First-principles data

Calculations on a (11-20)-oriented rhombohedral In3AlP4 surface [R-3m] (3.8 Å film) with r²SCAN+D4 yield an electron affinity (EA) of 4.63 eV.
With vdW-DF2, we obtain for a (11-20)-oriented trigonal GaSiO3 surface [P-31m] (9.4 Å film) an electron affinity (EA) of 4.41 eV.
Calculations on the (11-20) surface of CaCu2S2 [P-3m1] (11.5 Å film) with DFT-HSE06 yield an electron affinity (EA) of 2.37 eV.
With DFT-PBEsol, we obtain for a (100)-oriented orthorhombic Rb2AgVSe4 surface [Fddd] (4.4 Å film) an electron affinity (EA) of 3.76 eV.
Calculations on a (10-10)-oriented trigonal In3SbTe2 surface [P-3m1] (7.5 Å film) with DFT-HSE06 (remark: doubtful: this k-mesh is coarse for a metal) yield an electron affinity (EA) of 3.80 eV.
Calculations on a sheet of PbCdBr2I2 [C2/m] (3 layers) with rVV10 yield an electron affinity (EA) of 4.27 eV.
With DFT-PBEsol, we obtain for a (100)-oriented orthorhombic BaZnOS surface [Pca21] (6.2 Å film) an electron affinity (EA) of 1.98 eV.
Calculations on a sheet of Bi2SbGaTe6 [Pm] (1 layer) with DFT-PBEsol yield an electron affinity (EA) of 4.89 eV.
With DFT-PBEsol, we obtain for a (010)-oriented monoclinic SrTlO2Br surface [P21/m] (4.4 Å film) an electron affinity (EA) of 3.36 eV.
With r²SCAN+rVV10, we obtain for the (010) surface of FeBi2HfO6 [P21/c] (9.0 Å film) an electron affinity (EA) of 3.37 eV.
Calculations on a (11-20)-oriented hexagonal KHBr2 surface [P63/mmc] (12.8 Å film) with vdW-DF-cx yield an electron affinity (EA) of 1.34 eV.
Calculations on neutral V_S in a sheet of Hf2SnS6 (36-atom cell) with HISS (remark: doubtful) yield an electron affinity (EA) of 5.28 eV.
With DFT (LDA), we obtain for Al substituting for Ge in a sheet of GeSe (3.7% Al) (remark: doubtful) an electron affinity (EA) of 3.86 eV.
With r²SCAN+D3(BJ), we obtain for a sheet of monoclinic ZrPt2S6 [C2/m] (1 layer) an electron affinity (EA) of 4.86 eV.
With rMS-RPBEl, we obtain for the (001) surface of Mg4VO5 [I4/m] (8.5 Å film) (remark: not the ground state) an electron affinity (EA) of 1.31 eV.
Calculations on Y_Sc in a sheet of Sc2Se3 (1 in 14) with DFT-PBEsol yield an electron affinity (EA) of 4.93 eV.
Calculations on a (010)-oriented monoclinic CdZn3S3Se surface [Cm] (7.8 Å film) with N12-SX yield an electron affinity (EA) of 3.17 eV.
Calculations on Se substituting for Cl in a sheet of ZrBrCl (8.33% Se) with HISS (remark: doubtful) yield an electron affinity (EA) of 3.90 eV.
Calculations on a (010)-oriented monoclinic Ba2ThCu2Se5 surface [C2/m] (4.2 Å film) with HSEsol yield an electron affinity (EA) of 2.47 eV.
With DFT-PBEsol, we obtain for a (11-20)-oriented trigonal BeCdSSe surface [P3m1] (5.7 Å film) an electron affinity (EA) of 3.78 eV.
Calculations on a (110)-oriented cubic CaZrF6 surface [Fm-3m] (12.0 Å film) with DFT (LDA) yield an electron affinity (EA) of 3.47 eV.
Calculations on the (010) surface of Sc2TiO5 [Cmcm] (10.2 Å film) with SOGGA yield an electron affinity (EA) of 3.57 eV.
With DFT-r2SCAN, we obtain for a (110)-oriented monoclinic GdCuS2 surface [P21/c] (9.3 Å film) an electron affinity (EA) of 3.12 eV.
With DFT-r2SCAN, we obtain for a (100)-oriented orthorhombic CdZn2S3 surface [Imm2] (7.7 Å film) an electron affinity (EA) of 3.69 eV.